r2SCAN predicts that CaAuGaO4 in No. 160 has a calculated band gap of 0.00 eV.

r2SCAN gives HfNbSi2 in No. 26 a volume of 16.1 Å³ per atom.